First-principles data

borophosphosilicate glass with three B and two P to 14 Si (modelled as Si28B6P4O75), reaction P-O + HF → P-F + H-O of one molecule with one P-O bond, at one 1.56 Å bond picked for a low transition state, with the attacked P bonded to 4 O, and the leaving O to 1 P and 1 Si at an angle of 147° to the bond / transition-state theory on r2SCAN+rVV10 (remark: not checked against measurements; the glass is a bond-switching model; other bonds change too; the highest of 3 saddles; the H passes by way of another atom; a higher saddle may lie on the way; no tunnelling or back reaction) / log10 prefactor (s⁻¹, incl. ZPE term, 25 °C) 12.9 / decadic logarithm of the rate coefficient in s⁻¹ for a molecule in the site neighbouring the bond at 400 °C 6.7 / log10(r/s⁻¹) for the per-bond rate r at 400 °C and an equilibrium gas pressure of 1 bar 2.2 / log10 prefactor (s⁻¹, incl. ZPE term, 400 °C) 12.6 / decadic logarithm of the rate coefficient in s⁻¹ for a molecule in the site neighbouring the bond at 900 °C 9.1 / log10(r/s⁻¹) for the per-bond rate r at 900 °C and an equilibrium gas pressure of 1 bar 3.5
methylated silica glass (SiCOH) with three Si atoms per methyl group (simulation cell Si30C10O55H30), reaction Si-CH3 + H2 → Si-H + CH4 of one molecule with one Si-CH3 bond, a single typical 1.84 Å bond between the attacked Si (bound to 3 O, 1 C) and the leaving C (bound to 3 H, 1 Si, angles to the bond 111°, 111°, 111°) / transition-state theory on r2SCAN+rVV10 (remark: not checked against measurements; the glass is a bond-switching model; other bonds change too; no tunnelling or back reaction) / log10 prefactor (s⁻¹, incl. ZPE term, 900 °C) 10.0
amorphous SiOCN containing 11 atomic percent hydrogen (modeled as Si40O40N18C10H14), reaction Si-N + HCl → Si-Cl + H-N of one molecule with one Si-N bond, N bound to 3 Si is displaced from Si with 2 O and 2 N ligands, at a single representative 1.81 Å bond forming Si–N–Si angles of 106° and 127° / transition-state theory on r2SCAN+rVV10 (remark: not checked against measurements; the glass is a bond-switching model; rough, as the saddle's unstable mode wasn't resolved; no tunnelling or back reaction) / log10 prefactor (s⁻¹, incl. ZPE term, 900 °C) 11.9
amorphous SiO2 with one OH group per six Si atoms (Si36O75H6 model), reaction Si-O + NH3 → Si-NH2 + H-O of one molecule with one Si-O bond, attack on the Si of an SiO4 unit at one 1.64 Å bond chosen for a low saddle point, leaving O shared by 2 Si with a bridging angle of 120° / transition-state theory on r2SCAN+rVV10 (remark: not checked against measurements; the glass is a bond-switching model; no tunnelling or back reaction) / log10 prefactor (s⁻¹, incl. ZPE term, 25 °C) 14.0 / decadic logarithm of the rate coefficient in s⁻¹ for a molecule in the site neighbouring the bond at 400 °C 6.6 / log10(r/s⁻¹) for the per-bond rate r at 400 °C and an equilibrium gas pressure of 1 bar 1.8 / log10 prefactor (s⁻¹, incl. ZPE term, 400 °C) 13.3 / decadic logarithm of the rate coefficient in s⁻¹ for a molecule in the site neighbouring the bond at 900 °C 9.3 / log10(r/s⁻¹) for the per-bond rate r at 900 °C and an equilibrium gas pressure of 1 bar 3.1
amorphous Si2N2O, reaction Si-N + H2O → Si-OH + H-N of one molecule with one Si-N bond, at one 1.87 Å bond picked for a low product, with the attacked Si bonded to 1 O and 3 N, and the leaving N to 3 Si at angles of 89° and 153° to the bond / transition-state theory on r2SCAN+rVV10 (remark: not checked against measurements; a learned potential made the glass; the highest of 2 saddles; a higher saddle may lie on the way; no tunnelling or back reaction) / log10 prefactor (s⁻¹, incl. ZPE term, 900 °C) 12.1
porous organosilica glass (SiCOH) with Me/Si = 2/3 (simulation cell: Si27C18O45H54), reaction Si-O + HCl → Si-Cl + H-O of one molecule with one Si-O bond, a single 1.63 Å bond, picked for its low TS energy, between the attacked Si (bound to 3 O, 1 C) and the leaving O (bound to 2 Si, bond angle 144°) / transition-state theory on r2SCAN+rVV10 (remark: not checked against measurements; the glass is a bond-switching model; rough, as the saddle's unstable mode wasn't resolved; no tunnelling or back reaction) / log10 prefactor (s⁻¹, incl. ZPE term, 25 °C) 10.8 / decadic logarithm of the rate coefficient in s⁻¹ for a molecule in the site neighbouring the bond at 400 °C 2.2 / log10(r/s⁻¹) for the per-bond rate r at 400 °C and an equilibrium gas pressure of 1 bar -2.4 / log10 prefactor (s⁻¹, incl. ZPE term, 400 °C) 11.3 / decadic logarithm of the rate coefficient in s⁻¹ for a molecule in the site neighbouring the bond at 900 °C 6.2 / log10(r/s⁻¹) for the per-bond rate r at 900 °C and an equilibrium gas pressure of 1 bar 0.9
amorphous Si36N22C28H54 (SiCN:H, [H] = 39 at.%), reaction Si-H + H2O → Si-OH + H2 of one molecule with one Si-H bond, one typical site, r(Si–H) = 1.49 Å, CN of attacked Si = 1 H + 3 C, CN of leaving H = 1 Si / transition-state theory on r2SCAN+rVV10 (remark: not checked against measurements; the glass is a bond-switching model; no tunnelling or back reaction) / log10 prefactor (s⁻¹, incl. ZPE term, 900 °C) 12.6
fluorinated silica glass (SiOF) at 7 at.% F (simulated as Si36F8O68), reaction Si-F + HCl → Si-Cl + HF of one molecule with one Si-F bond, attack at Si bearing 1 F and 3 O, leaving F attached to 1 Si, at one 1.58 Å bond selected for a low-energy product / transition-state theory on r2SCAN+rVV10 (remark: not checked against measurements; the glass is a bond-switching model; no tunnelling or back reaction) / log10 prefactor (s⁻¹, incl. ZPE term, 25 °C) 12.1 / decadic logarithm of the rate coefficient in s⁻¹ for a molecule in the site neighbouring the bond at 400 °C -2.4 / log10(r/s⁻¹) for the per-bond rate r at 400 °C and an equilibrium gas pressure of 1 bar -5.5 / log10 prefactor (s⁻¹, incl. ZPE term, 400 °C) 11.6 / decadic logarithm of the rate coefficient in s⁻¹ for a molecule in the site neighbouring the bond at 900 °C 3.4 / log10(r/s⁻¹) for the per-bond rate r at 900 °C and an equilibrium gas pressure of 1 bar -0.7
phosphosilicate glass with one P to eight Si (modelled as Si32P4O74), reaction Si-O + HBr → Si-Br + H-O of one molecule with one Si-O bond, at one 1.63 Å bond picked for a low transition state, with the attacked Si bonded to 4 O, and the leaving O to 2 Si at an angle of 127° to the bond / transition-state theory on r2SCAN+rVV10 (remark: not checked against measurements; the glass is a bond-switching model; rough, as the saddle's unstable mode wasn't resolved; no tunnelling or back reaction) / log10 prefactor (s⁻¹, incl. ZPE term, 900 °C) 11.7
Si3N4 in the amorphous state, reaction Si-N + H2S → Si-SH + H-N of one molecule with one Si-N bond, one representative site, d(Si–N) = 1.65 Å, ∠Si–N–Si = 129°, attacked Si bound to 4 N, leaving N to 2 Si / transition-state theory on r2SCAN+rVV10 (remark: not checked against measurements; a learned potential made the glass; other bonds change too; the highest of 2 saddles; the attacked bond doesn't fully break; the search may have missed a lower form; no tunnelling or back reaction) / log10 prefactor (s⁻¹, incl. ZPE term, 25 °C) 13.0 / decadic logarithm of the rate coefficient in s⁻¹ for a molecule in the site neighbouring the bond at 400 °C 7.4 / log10(r/s⁻¹) for the per-bond rate r at 400 °C and an equilibrium gas pressure of 1 bar -32.8 / log10 prefactor (s⁻¹, incl. ZPE term, 400 °C) 12.8 / decadic logarithm of the rate coefficient in s⁻¹ for a molecule in the site neighbouring the bond at 900 °C 9.6 / log10(r/s⁻¹) for the per-bond rate r at 900 °C and an equilibrium gas pressure of 1 bar -17.2
SiO2 in the amorphous state, reaction Si-O + CH3OH → Si-OCH3 + H-O of one molecule with one Si-O bond, scissile bond of 1.62 Å chosen to give a low-energy product, attacked Si center 4-fold coordinated by O, departing O 2-fold by Si with a bond angle of 143° / transition-state theory on r2SCAN+rVV10 (remark: not checked against measurements; a learned potential made the glass; no tunnelling or back reaction) / log10 prefactor (s⁻¹, incl. ZPE term, 25 °C) 14.4 / decadic logarithm of the rate coefficient in s⁻¹ for a molecule in the site neighbouring the bond at 400 °C 5.5 / log10(r/s⁻¹) for the per-bond rate r at 400 °C and an equilibrium gas pressure of 1 bar 0.1 / log10 prefactor (s⁻¹, incl. ZPE term, 400 °C) 13.4 / decadic logarithm of the rate coefficient in s⁻¹ for a molecule in the site neighbouring the bond at 900 °C 8.5 / log10(r/s⁻¹) for the per-bond rate r at 900 °C and an equilibrium gas pressure of 1 bar 2.2
amorphous SiN:H network in which H makes up 20% of the atoms (Si44N62H26 cell), reaction Si-H + H2S → Si-SH + H2 of one molecule with one Si-H bond, cleavage of one 1.48 Å bond chosen for a low-lying transition state, between an attacked Si bonded to 1 H and 3 N and a leaving H bonded to 1 Si / transition-state theory on r2SCAN+rVV10 (remark: not checked against measurements; the glass is a bond-switching model; other bonds change too; no tunnelling or back reaction) / log10 prefactor (s⁻¹, incl. ZPE term, 900 °C) 12.1
silicon-rich hydrogenated amorphous silicon nitride (SiN:H) with 13% H (modelled as Si52N56H16), reaction Si-H + H2O → Si-OH + H2 of one molecule with one Si-H bond, at one 1.48 Å bond picked as typical, with the attacked Si bonded to 1 H and 3 N, and the leaving H to 1 Si / transition-state theory on r2SCAN+rVV10 (remark: not checked against measurements; the glass is a bond-switching model; no tunnelling or back reaction) / log10 prefactor (s⁻¹, incl. ZPE term, 25 °C) 13.2 / decadic logarithm of the rate coefficient in s⁻¹ for a molecule in the site neighbouring the bond at 400 °C -1.8 / log10(r/s⁻¹) for the per-bond rate r at 400 °C and an equilibrium gas pressure of 1 bar -4.1 / log10 prefactor (s⁻¹, incl. ZPE term, 400 °C) 11.9 / decadic logarithm of the rate coefficient in s⁻¹ for a molecule in the site neighbouring the bond at 900 °C 3.6 / log10(r/s⁻¹) for the per-bond rate r at 900 °C and an equilibrium gas pressure of 1 bar -0.1
Si4O5N2 in the amorphous state, reaction Si-N + H2O → Si-OH + H-N of one molecule with one Si-N bond, at one 1.84 Å bond picked for a low transition state and for a low product, with the attacked Si bonded to 3 O and 1 N, and the leaving N to 3 Si at angles of 110° and 142° to the bond / transition-state theory on r2SCAN+rVV10 (remark: not checked against measurements; a learned potential made the glass; rough, as the saddle's unstable mode wasn't resolved; no tunnelling or back reaction) / log10 prefactor (s⁻¹, incl. ZPE term, 900 °C) 13.0
organosilicate glass (SiCOH) with CH3/Si = 1 (Si22C22O33H66 model), reaction Si-O + HBr → Si-Br + H-O of one molecule with one Si-O bond, at one 1.64 Å bond picked for a low transition state, with the attacked Si bonded to O at 1.62, O at 1.64, O at 1.65 and C at 1.84 Å, and the leaving O to 2 Si at an angle of 127° to the bond / transition-state theory on r2SCAN+rVV10 (remark: not checked against measurements; the glass is a bond-switching model; rough, as the saddle's unstable mode wasn't resolved; no tunnelling or back reaction) / log10 prefactor (s⁻¹, incl. ZPE term, 900 °C) 11.6
organosilicate glass (SiCOH) with 25% of the bridging O atoms replaced by CH2 (Si32C16O48H32 supercell), reaction Si-O + NH3 → Si-NH2 + H-O of one molecule with one Si-O bond, attack on the Si of an SiO4 unit at one 1.62 Å bond chosen for a low saddle point, leaving O shared by 2 Si with a bridging angle of 135° / transition-state theory on r2SCAN+rVV10 (remark: not checked against measurements; the glass is a bond-switching model; no tunnelling or back reaction) / log10 prefactor (s⁻¹, incl. ZPE term, 900 °C) 13.2
hydrogenated amorphous silicon carbide (SiC:H) with 42% H (modelled as Si40C44H60), reaction Si-CH3 + H2 → Si-H + CH4 of one molecule with one Si-CH3 bond, at one 1.86 Å bond picked as typical, with the attacked Si bonded to 4 C, and the leaving C to 3 H and 1 Si at angles of 107°, 113° and 114° to the bond / transition-state theory on r2SCAN+rVV10 (remark: not checked against measurements; the glass is a bond-switching model; other bonds change too; no tunnelling or back reaction) / log10 prefactor (s⁻¹, incl. ZPE term, 25 °C) 11.5 / decadic logarithm of the rate coefficient in s⁻¹ for a molecule in the site neighbouring the bond at 400 °C -10.5 / log10(r/s⁻¹) for the per-bond rate r at 400 °C and an equilibrium gas pressure of 1 bar -15.5 / log10 prefactor (s⁻¹, incl. ZPE term, 400 °C) 11.4 / decadic logarithm of the rate coefficient in s⁻¹ for a molecule in the site neighbouring the bond at 900 °C -1.3 / log10(r/s⁻¹) for the per-bond rate r at 900 °C and an equilibrium gas pressure of 1 bar -6.1
amorphous SiOC (9 at.% C, no H, modeled as Si42C10O64), reaction Si-C + H2 → Si-H + H-C of one molecule with one Si-C bond, at a representative 1.92 Å Si–C bond, with the attacked Si coordinated by 2 O and 2 C, and the leaving C by 4 Si at 100°, 110° and 113° to that bond / transition-state theory on r2SCAN+rVV10 (remark: not checked against measurements; the glass is a bond-switching model; other bonds change too; no tunnelling or back reaction) / log10 prefactor (s⁻¹, incl. ZPE term, 900 °C) 13.1